First-principles data

| crystal | space group | case | method | remark | result |
|---|---|---|---|---|---|
| H3O⁺-assisted hydrolysis of GeCl(OH)2–OGeH3 (a cluster mimicking GeO2) at the Ge–O bond in water | - | 3 further explicit waters, etchant at 1 mol/L, associative path | ωB97M-V/C-PCM//B3LYP-D4 | this method missed its lab check | Gibbs energy of the reactant complex relative to the separated reactants (25 °C) 38.3 kJ/mol; Gibbs energy of the first transition state relative to the separated reactants (Ge-O forms and H transfer, 25 °C) 44.3 kJ/mol; Gibbs energy of the first intermediate relative to the separated reactants (adduct, 25 °C) 44.0 kJ/mol; Gibbs energy of the second transition state relative to the separated reactants (H transfer, 25 °C) 40.9 kJ/mol; Gibbs energy of the second intermediate relative to the separated reactants (adduct, 25 °C) 44.4 kJ/mol; Gibbs energy of the third transition state relative to the separated reactants (Ge-O breaks, 25 °C) 59.8 kJ/mol |
| aqueous equilibrium [Co(H2O)6]³⁺ + C6H5O7³⁻ ⇌ [Co(C6H5O7)(H2O)3] + 3 H2O | - | ligand, in any protonation state: citrate | ωB97M-V/SMD//B3LYP-D4 with no outer waters | this method missed its lab check; the method's mean absolute error on like measurements is 8.1 log units | log10 of the binding constant at 25 °C 45.7; standard Gibbs energy of reaction at 25 °C -260.6 kJ/mol |
| O3(ads) → O2(ads) + O(ads) on Ru(0001) at an O precoverage of 9.8 nm⁻² | - | 1.02 nm² cell | harmonic transition-state theory on RPBE//rev-vdW-DF2 | an adsorbed state may be short-lived; it may split as it lands; no saddle was found on the path | log10 of the forward rate constant in s⁻¹ (200 °C) 13.0; log10 of the forward rate constant in s⁻¹ (300 °C) 13.1; log10 of the forward rate constant in s⁻¹ (400 °C) 13.1 |
| amorphous InGaZnO_x (In/Ga/Zn molar ratio 1/2/1) | - | H atom (neighbours Zn at 1.78 Å (which has 4 O), Ga at 2.19 Å (5 O); nearest O at 2.11 and 2.59 Å) with the most spin in its sphere at interstitial H (charge 0; as H on metal; nearest metals Zn at 1.8 Å, Ga at 2.2 Å, In at 3.2 Å, In at 3.3 Å and Ga at 3.3 Å) | HSE06 on r2SCAN geometries | a learned potential made the glass; the structure isn't a minimum in HSE06; this form is never the stable one in HSE06 | isotropic ¹H hyperfine coupling 1020 MHz; principal ¹H hyperfine value (smallest in size) 1017 MHz; principal ¹H hyperfine value (middle in size) 1021 MHz; principal ¹H hyperfine value (largest in size) 1023 MHz |
| gas-phase reaction Ge2H6 + H2O → GeH2(GeH3)(OH) + H2 | - | - | ωB97M(2)//PBE0-D3(BJ) | not checked against measurements; the barrier from the reactants' complex may be much higher | activation enthalpy at 298 K (one step, from separated reactants) 205.2 kJ/mol |
| clean Si(001) 2×1 | - | reaction PH3(g) → PH2* + H* (dissociative adsorption; PH2 goes to the Si atom and H to the As atom) at the two atoms of one dimer (bare Si and bare As), 2.36 nm² cell | r2SCAN+rVV10 | the adsorbed state is at another site | zero-point correction to the activation barrier (from the adsorbed state) -0.10 eV; zero-point correction to the adsorption energy before reaction 0.09 eV |
| bare Cu(111) | - | surface Cu atom (bonded to 9 Cu, and to Zn of the adsorbate; level with the adsorbate-free surface's top heavy atom; one of 3 alike) beside reacted ZnEt2 (split into C2H5Zn (on Cu) and C2H5 (on Cu)), coverage 0.67 per nm² | PBEsol ΔSCF on r2SCAN+rVV10 geometries | its lab check passed, but had no case like this; other products may be lower | core-level Cu 2p3/2 binding energy (from the Fermi level, calibrated to one measured line) 932.75 eV; core-level Cu 2p3/2 binding-energy shift (relative to the substrate's own line) -0.06 eV |
| monoclinic P21/c Hf0.5Zr0.5O2 co-doped with Sc (6.25%) and W (3.12%) on the cation sublattice | - | stress-free, one quasi-random Zr15Hf14Sc2WO64 cell | LDA | not checked against measurements | shortest edge of the pseudocubic cell 5.058 Å; middle edge of the pseudocubic cell 5.152 Å; longest edge of the pseudocubic cell 5.219 Å |
| gas-phase ion-pair formation e⁻ + Rh(acac)(cod) → Rh(cod)⁺ + acac⁻ + e⁻ | - | acac: acetylacetonato, cod: 1,5-cyclooctadiene | ωB97M-V//ωB97X-D3(BJ) | not checked against measurements | thermochemical threshold energy at 0 K 7.52 eV |
| adlayer of fluorine atoms on the Si/Ti-terminated (131) facet of TiSi2 in the C54 structure (unit cell with a < b < c) | - | 1.11 nm² cell | r2SCAN+rVV10//rev-vdW-DF2 | not checked against measurements; the surface itself rearranges; at best metastable in rev-vdW-DF2 | mean formation energy per adsorbate (16.3 per nm², against F2(g)) -3.97 eV |
| bare TiN(100) versus amorphous SiO2 with 4.1 OH per nm² | - | initial uptake of tricarbonyl(trimethylenemethane)ruthenium after the inhibitor benzenethiol (100 Pa; a layer with a one-molecule gap in each cell wherever it stays), precursor at 10 Pa | transition-state theory on optB88-vdW//r2SCAN+rVV10 (no better than guessing on published processes) | r2SCAN+rVV10 missed its lab check on sticking probabilities; first steps on ideal surfaces, not a film's selectivity; one patch of a glass that a learned potential made; the limits are for a further step that takes 1 s or no time; the reference surface relaxed to a lower form; the slab has a lower form; this approach missed its lab check on selectivity; uptake on TiN(100) is rough | lower limit of log10 of the uptake rate on TiN(100) over that on SiO2 (250 °C) -4.7; lower limit of log10 of the uptake rate on TiN(100) over that on SiO2 (350 °C) -5.1; upper limit of log10 of the uptake rate on TiN(100) over that on SiO2 (250 °C) -2.5; upper limit of log10 of the uptake rate on TiN(100) over that on SiO2 (350 °C) 0.0 |
| a-Si2N2O with NH2, OH and NH surface densities of 1.7, 3.4 and 3.4 nm⁻² | - | reaction N-H* + Si2H6 → N-SiH3* + SiH4, 1.18 nm² cell | optB88-vdW//r2SCAN+rVV10 | r2SCAN+rVV10 missed its lab check on barriers; its edge-sharing tetrahedra may be unusually reactive; one patch of a glass that a learned potential made; the slab has a lower form | activation barrier (from the adsorbed state) 1.73 eV; transition-state energy (relative to the separated reactants) 1.16 eV |
| dissociative attachment process e + CH2Cl2 → Cl + CH2Cl⁻ in the gas phase | - | - | CCSD(T)//ωB97X-D3(BJ) | not checked against measurements | thermochemical threshold energy at 0 K 2.65 eV |
| polar orthorhombic HfO2 | No. 29 | N_{O}–Ti_{Hf} complex, in its lowest form at each charge | r²SCAN | its two charges lie on unlike sites or axes; not checked against measurements | transition level above valence band (+1/-1) 1.26 eV; pressure coefficient of the transition level's height above the valence band (+1/-1) -1 meV/GPa; pressure coefficient of the transition level's depth below the conduction band (+1/-1) 12 meV/GPa |
| wurtzite Al0.75Sc0.25N with compensating vacancies on 4.17% of the cation sites and compensating vacancies on 4.17% of the N sites | - | stress-free, one quasi-random Al34Sc12N46 cell | r²SCAN | - | longitudinal sound speed along c at open circuit 8.52 km/s |
| a single Cu adatom on two layers of pseudomorphic Pt on Ir(111) | - | - | transition-state theory on r2SCAN+rVV10 | not checked against measurements; the added element's arrangement is assumed | rate per path of hopping in the easiest direction (25 °C) 4e+09 s⁻¹; rate per path of hopping in the easiest direction (100 °C) 1.5e+10 s⁻¹; rate per path of hopping in the easiest direction (250 °C) 6.3e+10 s⁻¹ |